First-principles data

Crystal & Symmetry & Case & Functional & Remark & Result \\
\hline
P substituting for Al at the Σ11 (113)[1-10] symmetric tilt grain boundary in L12 Al3Sc & - & 0.9 solute atoms per nm² & DFT-r2SCAN & - & d$_{min}$(P-Sc) 2.69 angstrom; d$_{min}$(P-Al) 2.79 angstrom; QTAIM (Bader) atomic charge of the P solute -1.86 e; solute-induced expansion normal to the boundary (relative to the clean boundary) 0.00 angstrom \\
rutile (TiO$_{2}$) & - & $\mathrm{Fe_{Ti}}$, charge +2, spin 2, about Cs symmetry, nucleus: Ti with 6 O at 1.86 to 2.08 Å, 2.98 Å from the atom with the most spin & r²SCAN on HSE06 geometries & - & ∫(ρ↑ − ρ↓) dV over the atom's Voronoi cell -0.004 electrons \\
a Ge dangling bond (backed by three Ge) near the interface of nitrided GeO2 on Ge(001) & - & 0.9 Å into the Ge from interface 1 & DFT-HSE06 & one site in one model; this method failed its lab check on Si and SiC & effective electron correlation energy, U_eff, of the defect in charge state 0 0.44 eV \\
hexagonal Zr$_{2}$Ni$_{12}$P$_{7}$ & P$\bar{6}$ & r2SCAN structure & DFT-r2SCAN & - & ⟨v$_{F}$⟩ 1.97 ×10⁵ m/s \\
gas-phase reaction ZrCp(OiPr)3 → ZrCp(OH)(OiPr)2 + propene & - & - & PBE0-D3(BJ) & not checked against measurements & ΔrH(298 K) 81.2 kJ mol⁻¹; ΔS of reaction at T = 298 K and p = 1 bar 189 J/(mol K) \\
low-density amorphous InGaZnO$_{4}$ (4.75 g/cm³) & - & O atom (bonded to 2 In and 1 Ga; to 3 In and 1 Ga without the defect; 3.29 Å from the defect) at an O vacancy holding two H (charge +2; as one H on metal and a hydroxyl; the missing O was bonded to 2 In and 1 Ga; nearest metals Ga at 1.7 Å, In at 2.0 Å, In at 2.4 Å, Ga at 3.3 Å and Zn at 3.8 Å) & DFT-r2SCAN & not checked against measurements; a learned potential made the glass; without the cell's charged background, about 0.2 eV higher per unit of positive charge; with the core hole its sign may differ & ΔE$_{B}$(O 1s, initial state) with respect to the pristine-film O average 0.38 eV; O 1s binding energy shift without final-state effects, relative to the same atom in the absence of the defect -0.03 eV \\
O(2×1)/Mo(110) with threefold-hollow adsorption at θ_O = 0.5 & - & Si atom (in Cl4Si2; bonded to 2 Cl and Si, and to O of the surface; one of 2 alike) of reacted Si2Cl6 (split into Cl4Si2 (on O) and 2 × Cl (on Mo)), coverage 0.89 per nm² & PBEsol ΔSCF on r²SCAN+rVV10 geometries & not checked against measurements; other products may be lower & chemical shift of the silicon 2p3/2 binding energy relative to Si with 3 Cl and one Si as neighbours in Si$_{2}$Cl$_{6}$ vapour after adding the work function of the surface without adsorbate -1.47 eV \\
amorphous InGaZn$_{4}$O$_{7}$ with an amorphous HfO$_{2}$ overlayer & - & O atom (bonded to 3 Zn at 1.91 to 2.07 Å and 1 Ga at 1.94 Å; 2.8 Å into the amorphous InGaZn4O7 from the interface) in a stack & HSE06 ΔSCF & atoms' shifts narrowly missed their lab check; one small model of the interface & O 1s binding energy shift relative to the average inside the amorphous InGaZn$_{4}$O$_{7}$ -0.21 eV \\
thermal ALD of Al3Ti on Al-terminated Al3Ti(110) from Ti(N(CH3)2)3Cp, then AlI3, then H2 & - & doses: 10 Pa for 2 s then 100 Pa for 10 s then 100 Pa for 10 s, with 5 s purges & a mean-field microkinetic model on optB88-vdW//rev-vdW-DF2 (worse than guessing on published processes) & this model missed its lab check; the model has no sink for the precursor's carbon, so any that stays limits growth; saturation is unsure, as dense layers rebuild the surface; no growth of Al3Ti, with solid TiC favoured; that may be false, as this functional puts deposition too far uphill & net Al gain per ALD cycle at a substrate temperature of 100 °C 0.00 atoms/nm²; net Ti gain per ALD cycle at a substrate temperature of 100 °C 0.00 atoms/nm² \\
the aqueous equilibrium [Cu(H2O)4]⁺ + C7H5N2⁻ ⇌ [Cu(C7H6N2)(OH)] + 3 H2O & - & ligand, in any protonation state: benzimidazole & ωB97M-V/SMD//B3LYP-D4 with 12 explicit outer waters plus a DLPNO-CCSD(T) correction found without them & the same calculation in ωB97M-V/SMD missed its lab check; the method's mean absolute error on like measurements is 2.3 log units & log10 of the stability constant at 25 °C 13.0 \\
rhombohedral PtTe & R$\bar{3}$m & - & DFT-r2SCAN & without dispersion, so weakly bound layers or chains may lie too far apart & lattice parameter a (hexagonal setting) 3.977 angstrom; lattice parameter c (hexagonal setting) 20.724 angstrom \\
4-layer stack of BN in Ab Bc Ab Bc stacking & - & sites lettered from the bottom, anions in capitals, in an applied vertical field D/ε0, positive upward, atoms held fixed, steps are vacuum above minus below, without the applied field's own drop & r²SCAN+rVV10 & not checked against measurements & potential step at an applied field of -2 V/nm -1528.7 mV; potential step at an applied field of -1 V/nm -706.5 mV; potential step at an applied field of -0.4 V/nm -213.0 mV; potential step at an applied field of 0 V/nm 115.9 mV; potential step at an applied field of 0.4 V/nm 444.9 mV; potential step at an applied field of 1 V/nm 938.3 mV \\
α-quartz SiO$_{2}$ & - & $\mathrm{Al_{Si}}$–$\mathrm{C_{Si}}$ center, charge -1, C1 symmetry, atom: the defect's C, with 4 O as neighbours & DFT-r2SCAN & - & highest single-atom vibrational wavenumber with all other atoms frozen 1054 cm^-1; middle principal Einstein frequency of the atom with the rest of the lattice held fixed 906 cm^-1; single-atom vibrational frequency in the softest direction with all other atoms frozen 856 cm^-1 \\
gas-phase reaction TaCl4(O2CH) → TaHCl4 + CO2 & - & - & CCSD(T)//PBE0-D3(BJ) & not checked against measurements & ΔH‡ (298 K), one step 151.7 kJ mol⁻¹ \\
the gas-phase dissociation LaCl2(SH) → LaCl2 + SH & - & - & PBE0-D3(BJ)//ωB97X-D3(BJ) & not checked against measurements & bond dissociation energy D_0 3.93 eV \\
Si-Ge bond oxidation in an aqueous medium with HO$_{2}$⁻ as the oxidant (SiGe represented by a SiH$_{2}$(OH)-Ge(SiH$_{3}$)$_{3}$ cluster) & - & 3 further explicit waters, etchant at 1 mol/L, multistep oxidation & r²SCAN-D4/SMD//B3LYP-D4 & this method missed its lab check; ωB97M-V's barriers for Ge and SiGe are far above those from measured etch rates & maximum Gibbs energy rise from the reactants or any minimum to a later transition state at 25 °C 37.5 kJ mol⁻¹; log10 of the reaction rate per bond in 1/s from the Eyring equation at 25 °C with 1 M etchant 6.2 \\